DFT results

bare (111) face of copper, reaction HfCp(OMe)3 → Hf(OMe)3* + C5H5* (HfCp(OMe)3 = (cyclopentadienyl)trimethoxohafnium), 0.88 nm² supercell, gas pressure 10 Pa / transition-state theory on r²SCAN+rVV10 (remark: this method missed its lab check on sticking probabilities; crowded by its periodic images; the product can fall back, so it assumes a further step that takes 1 s; with estimated vibrations) / log10 of the net rate per site in s⁻¹ at 150 °C, ignoring competing reactions: 2.4 / log10 of the net rate per site in s⁻¹ at 250 °C, ignoring competing reactions: -1.1 / log10 of the net rate per site in s⁻¹ at 350 °C, ignoring competing reactions: -3.5 / log10 of the net rate per site in s⁻¹ at 450 °C, ignoring competing reactions: -5.3
a-Al2O3 with a surface OH coverage of 7.2 per nm², reaction O-H* + Ru(tmm)(CO)3 → O-Ru(CO)3(tmm·H)* (Ru(tmm)(CO)3 = tricarbonyl(trimethylenemethane)ruthenium) at a full inhibitor layer of butylphosphonic acid (bound by BuPO3H2 + OH* → PC4H10O3* + H2O; 5.4 per nm²), less one molecule per cell,, 1.11 nm² supercell, gas pressure 10 Pa / transition-state theory on rev-vdW-DF2//r²SCAN+rVV10 (remark: not checked against measurements; from a constrained structure, not a true saddle; one patch of a glass that a learned potential made; the final products' energy is unknown; the reference layer relaxed to a lower form; the slab has a lower form; with estimated vibrations) / log10 of the net rate per site in s⁻¹ at 150 °C, ignoring competing reactions: -86.6 / log10 of the net rate per site in s⁻¹ at 250 °C, ignoring competing reactions: -70.4 / log10 of the net rate per site in s⁻¹ at 350 °C, ignoring competing reactions: -59.4
a-SiO2 with a surface OH coverage of 4.1 per nm², reaction W(CO)6 → W(CO)5* + CO, 1.45 nm² supercell, gas pressure 10 Pa / transition-state theory on HSE06-D3(BJ)//r²SCAN+rVV10 (remark: r2SCAN+rVV10 missed its lab check on sticking probabilities; one patch of a glass that a learned potential made; the slab has a lower form) / log10 of the net rate per site in s⁻¹ at 150 °C, ignoring competing reactions: -6.7 / log10 of the net rate per site in s⁻¹ at 250 °C, ignoring competing reactions: -5.5 / log10 of the net rate per site in s⁻¹ at 350 °C, ignoring competing reactions: -4.7 / log10 of the net rate per site in s⁻¹ at 450 °C, ignoring competing reactions: -4.1
bare (110) face of tungsten, reaction Hf(NMe2)4 → C8H23HfN4* + H* (by C-H scission; Hf(NMe2)4 = tetrakis(dimethylamido)hafnium) at a full inhibitor layer of trimethoxy(phenyl)silane (bound by SiPh(OMe)3 → SiC9H13O3* + ½ H2; 1.3 per nm²), less one molecule per cell,, 1.48 nm² supercell, gas pressure 10 Pa / transition-state theory on optB88-vdW//r²SCAN+rVV10 (remark: not checked against measurements; with estimated vibrations) / log10 of the net rate per site in s⁻¹ at 150 °C, ignoring competing reactions: 4.1 / log10 of the net rate per site in s⁻¹ at 250 °C, ignoring competing reactions: 4.1 / log10 of the net rate per site in s⁻¹ at 350 °C, ignoring competing reactions: 4.0
amorphous Si3N4 film surface with NH2 and NH site densities of 4.3 and 4.3 nm⁻², respectively, reaction [C2H3O2]* + Hf(OtBu)4 → OtBu* + [C2H3O2]Hf(OtBu)3 (Hf(OtBu)4 = tetrakis(tert-butoxo)hafnium) at a full inhibitor layer of acetic acid (bound by AcOH + NH2* → C2H3O2* + NH3; 4.3 per nm²), 1.16 nm² supercell, gas pressure 10 Pa / transition-state theory on rev-vdW-DF2//r²SCAN+rVV10 (remark: not checked against measurements; a higher saddle may lie on the way; crowded by its periodic images; from a constrained structure, not a true saddle; its edge-sharing tetrahedra may be unusually reactive; one patch of a glass that a learned potential made; the slab has a lower form; with estimated vibrations) / log10 of the net rate per site in s⁻¹ at 150 °C, ignoring competing reactions: -31.6 / log10 of the net rate per site in s⁻¹ at 250 °C, ignoring competing reactions: -26.9 / log10 of the net rate per site in s⁻¹ at 350 °C, ignoring competing reactions: -23.7
amorphous HfO2 with 6.7 OH per nm², reaction Hf(NMe2)4 → HfC8H24N4(H)* (in which the surface's O-H bond parts, with what it took from the surface in brackets; Hf(NMe2)4 = tetrakis(dimethylamido)hafnium) at a full inhibitor layer of butylphosphonic acid (bound by BuPO3H2 + OH* → PC4H10O3* + H2O; 3.3 per nm²), 1.19 nm² cell, gas at 10 Pa / transition-state theory on HSE06-D3(BJ)//r²SCAN+rVV10 (remark: not checked against measurements; a product has no bond to the surface, and might desorb; an unconfirmed saddle; one patch of a glass that a learned potential made; the product can fall back, so it assumes a further step that takes 1 s; with estimated vibrations) / log10 of the net rate per site in s⁻¹ at 150 °C, ignoring competing reactions: -26.1 / log10 of the net rate per site in s⁻¹ at 250 °C, ignoring competing reactions: -25.1 / log10 of the net rate per site in s⁻¹ at 350 °C, ignoring competing reactions: -24.4
bare Ru(0001), reaction [C5H6O2]H* + Ta(NMe2)5 → [C5H6O2]Ta(NMe2)4* + HNMe2 (Ta(NMe2)5 = pentakis(dimethylamido)tantalum) at a full inhibitor layer of acetylacetone (enol) (bound by Hacac → C5H7O2* + ½ H2; 2.5 per nm²), 1.57 nm² cell, gas at 10 Pa / transition-state theory on optB88-vdW//r²SCAN+rVV10 (remark: not checked against measurements; from a constrained structure, not a true saddle; with estimated vibrations) / log10 of the net rate per site in s⁻¹ at 150 °C, ignoring competing reactions: -1.4 / log10 of the net rate per site in s⁻¹ at 250 °C, ignoring competing reactions: -2.4 / log10 of the net rate per site in s⁻¹ at 350 °C, ignoring competing reactions: -3.1
bare (110) face of molybdenum, reaction [C4H9O3P]H* + Mo(NtBu)2(NMe2)2 → [C4H9O3P]Mo(NtBu)2(NMe2)* + HNMe2 (Mo(NtBu)2(NMe2)2 = bis(tert-butylimido)bis(dimethylamido)molybdenum) at a full inhibitor layer of butylphosphonic acid (bound by BuPO3H2 → PC4H10O3* + ½ H2; 5.9 per nm²), less one molecule per cell,, 1.54 nm² supercell, gas pressure 10 Pa / transition-state theory on rev-vdW-DF2//r²SCAN+rVV10 (remark: not checked against measurements; from a constrained structure, not a true saddle; the final products' energy is unknown; the reference layer relaxed to a lower form; with estimated vibrations) / log10 of the net rate per site in s⁻¹ at 150 °C, ignoring competing reactions: -56.2 / log10 of the net rate per site in s⁻¹ at 250 °C, ignoring competing reactions: -46.7 / log10 of the net rate per site in s⁻¹ at 350 °C, ignoring competing reactions: -40.2
a-Ta2O5 with a surface OH coverage of 4.7 per nm², reaction [C2H3O2]* + MoO2Cl2 → Cl* + [C2H3O2]MoO2Cl* at a full inhibitor layer of acetic acid (bound by AcOH + OH* → C2H3O2* + H2O; 3.9 per nm²), less one molecule per cell,, 1.27 nm² supercell, gas pressure 10 Pa / transition-state theory on HSE06-D3(BJ)//r²SCAN+rVV10 (remark: not checked against measurements; in the adsorbed product the ligand only bridges to the surface; one patch of a glass that a learned potential made; the product can fall back, so it assumes a further step that takes 1 s; the slab has a lower form; with estimated vibrations) / log10 of the net rate per site in s⁻¹ at 250 °C, ignoring competing reactions: -5.6 / log10 of the net rate per site in s⁻¹ at 400 °C, ignoring competing reactions: -4.8 / log10 of the net rate per site in s⁻¹ at 550 °C, ignoring competing reactions: -6.3
a-TiO2 with a surface OH coverage of 4.1 per nm², reaction O-[C3H9Si]* + HfCl4 → O-HfCl3* + [C3H9Si]Cl at a full inhibitor layer of (dimethylamino)trimethylsilane (bound by SiMe3(NMe2) + H* → SiC3H9* + C2H7N; 3.4 per nm²), less one molecule per cell,, 1.46 nm² supercell, gas pressure 10 Pa / transition-state theory on ωB97M-V//r²SCAN+rVV10 (remark: not checked against measurements; one patch of a glass that a learned potential made; with estimated vibrations) / log10 of the net rate per site in s⁻¹ at 150 °C, ignoring competing reactions: -9.3 / log10 of the net rate per site in s⁻¹ at 250 °C, ignoring competing reactions: -5.1 / log10 of the net rate per site in s⁻¹ at 350 °C, ignoring competing reactions: -2.1
TiN(111), with a full layer of O in the places of the next N, and H on one O in three, carrying the product of O-H* + MoO2Cl2 → O-MoO2Cl* + HCl, reaction MoO2Cl* + H2 → MoHO2* + HCl, 0.93 nm² supercell, gas pressure 10 Pa / transition-state theory on optB88-vdW//r²SCAN+rVV10 (remark: not checked against measurements; a structure isn't fully relaxed; includes a surface proton's move; with estimated vibrations) / log10 of the net rate per site in s⁻¹ at 150 °C, ignoring competing reactions: -17.1 / log10 of the net rate per site in s⁻¹ at 250 °C, ignoring competing reactions: -13.3 / log10 of the net rate per site in s⁻¹ at 350 °C, ignoring competing reactions: -10.7 / log10 of the net rate per site in s⁻¹ at 450 °C, ignoring competing reactions: -8.8